First-principles data

compound, space group, functional, result
In2Ir3Zr2, #160, r²SCAN, bulk modulus 173 GPa
TbAuBi2, P4/nmm, "Meep, on r2SCAN", contrast of the mask's dense lines 93.2 %; mask's difference in best focus between two pitches 11.3 nm